First-principles data

crystal & space group & system & theory & remark & result \\
\hline
oxygen-vacancy–nitrogen complex near the amorphous SiO2/amorphous InGaZnO4 interface (model no. 2) & - & within non-crystalline SiO2, 5.7 Å from interface no. 1 & DFT-HSE06 & one site in one model & net spin polarization N↑ − N↓ in charge state +1 2 Bohr magnetons; shortest bond distance from the N atom, to a neighbouring Si, charge state +1 1.794 Å; atomic charge of N in the intrinsic atomic orbital basis, charge state +1 -0.34 e; largest atomic Hirshfeld spin population, on N, charge state +1 1.54 Bohr magnetons \\
hydroxylated β-Ga2O3(010) surface with 5.8 terminal and 5.8 bridging OH groups per nm² & - & Hf atom (in C9H24HfN3; bonded to 3 N, and to 3 O of the surface) of the adsorbed product of the step O-H* + Hf(NEtMe)4 → O-Hf(NEtMe)3* + HNEtMe, at a coverage of 0.73/nm² & r²SCAN on r²SCAN+rVV10 geometries & the product may have lower forms & Bader charge on Hf in the ground state 2.48 e; final-state Bader charge of Hf, including the core-hole charge 2.50 e; extra electrons in the adsorbate's Bader volumes with the core hole relative to the ground state (overestimate of charge transfer) 0.23 \\
gaseous Re(O)Me & - & name: methyloxorhenium & B2GP-PLYP-D3(BJ)//ωB97X-D3(BJ) & - & E_elec(S = 2) − E_elec(S = 1) 0.30 eV \\
amorphous In-Ga mixed oxide with a molar In-to-Ga ratio of 1:1 & - & O atom (bonded to 1 In and 2 Ga; 3.19 Å from the defect) at an O vacancy holding one H (charge -1; as H on metal; the missing O was bonded to 2 In and 1 Ga; nearest metals Ga at 1.7 Å, In at 2.3 Å, In at 2.4 Å, Ga at 3.1 Å and In at 3.2 Å) & LAK on r²SCAN geometries & such values missed their lab check; a learned potential made the glass; metals trap two of the electrons, and in HSE06 such forms are almost never as stable as charge +1 & oxygen-17 quadrupolar coupling C_Q 4.00 MHz \\
CH3CCHCCH3(ads) on Al3Sc(111) with Al/Sc termination & - & - & r²SCAN+rVV10//rev-vdW-DF2 & the same calculation in rev-vdW-DF2 missed its lab check & ΔEf [CH4(g)/H2(g) reference] 4.42 eV \\
m-Hf0.5Zr0.5O2 (space group P21/c) with substitutional Y at 6.25% of cation sites and F at 3.12% of anion sites & - & fully relaxed, single Hf15Zr15Y2O62F2 SQS & DFT (LDA) & not checked against measurements & energy relative to the polar orthorhombic Pca2_1 phase -35.2 meV per formula unit \\
reaction Pt(MeCp)* + H* → Pt* + MeCpH* on Pt(111) & - & MeCpH: 1-methylcyclopentadiene & r²SCAN+rVV10//rev-vdW-DF2 & the same calculation in rev-vdW-DF2 missed its lab check & activation energy relative to the separately adsorbed reactants 1.10 eV \\
monoclinic HfO2 & P21/c & Nb on Hf's site next to interstitial H, charge 0, C1 symmetry & PBEsol at r²SCAN's lattice & - & length of the defect's H-Nb bond 1.738 Å \\
OSG (SiCOH) with two methyl groups per three Si atoms (modeled as Si27C18O45H54) & - & reaction Si-O + H2 → Si-H + H-O of one molecule with one Si-O bond, one site selected for low final-state energy, d(Si–O) = 1.63 Å, ∠Si–O–Si = 140°, attacked Si with 3 O and 1 C neighbors, leaving O with 2 Si & transition-state theory on r²SCAN+rVV10 & not checked against measurements; the glass is a bond-switching model; may be several orders of magnitude too high; no tunnelling or back reaction & log₁₀ k (k in s⁻¹, from the reactant complex, 25 °C) -33.9; log10(r/s⁻¹) for the per-bond rate r at 25 °C and an equilibrium gas pressure of 1 bar -35.9 \\
Si(001)-(2×1) with all other surface sites capped by H & - & reaction BH2* + H* → BH* + H2(g) (elimination from an adsorbed fragment; the group's H leaves with the other site's H) at the two atoms of one dimer (Si-BH2 and Si-H), periodic surface cell, 2.36 nm² & r²SCAN+rVV10 & not checked against measurements & activation energy barrier (Ea) 2.72 eV \\
gas-phase reaction Mo(NEtMe)6 → MoH(NEtMe)5 + MeN=CHMe & - & - & r²SCAN-D4//PBE0-D3(BJ) & not checked against measurements & enthalpy of reaction at 298 K 119.1 kJ/mol \\
breakup of surface-bound CH3NH into surface-bound CH3N and H fragments on (021)-oriented, Si-terminated C49 TiSi2 (crystal axes chosen so that a < c < b) & - & - & optB88-vdW//rev-vdW-DF2 & the same calculation in rev-vdW-DF2 missed its lab check & activation energy from the adsorbed reactant 1.12 eV \\
monoclinic (P21/c) Hf0.5Zr0.5O2 with La on 3.12% of the cation sites, Ga on 3.12% of the cation sites and compensating vacancies on 1.56% of the O sites & - & stress-free, one quasi-random Hf15Zr15LaGaO63 cell & r²SCAN+rVV10 & - & density ρ 7.841 g/cm3; effective polar phonon frequency 335 cm-1 \\
a-Si3N4 slab terminated by NH2 (4.3 nm⁻²) and NH (4.3 nm⁻²) & - & reaction N-H* + MoCl5 → N-MoCl4* + HCl at a full inhibitor layer of butylamine (bound by BuNH2 → C4H11N*; 1.7 per nm²), less one molecule per cell,, simulation cell cross-section 1.16 nm² & r²SCAN+rVV10 & not checked against measurements; its edge-sharing tetrahedra may be unusually reactive; one patch of a glass that a learned potential made; the slab has a lower form & reaction energy before product desorption, relative to the separated reactants -1.82 eV \\
SrTiO3–LaScO3 perovskite superlattice with (110) orientation & - & 1 and 1 cation planes in turn, stress-free, space group P21, pseudocubic axes a ≤ b, single domain at 0 K and fixed strain & r²SCAN+rVV10 with PBEsol's Born charges and ε∞ & this method missed its lab check; the cell is polar, so this may be a frozen ferroelectric's response; omits the quantum motion that keeps real SrTiO3 non-polar & static relative permittivity εr (lowest principal value) 31.1; second-largest principal static dielectric constant 43.6; largest principal static dielectric constant 53.6 \\
intermediate in the gas-phase ligand-exchange reaction TiCl4 + BH3 → TiHCl3 + BH2Cl & - & total spin 0, having both the existing and the new bonds & ωB97X-D3(BJ) & - & B–Cl distance (bond formed in the reaction) 1.89 Å; Mayer bond order (MBO) of the B–Cl bond created during the reaction 0.88 \\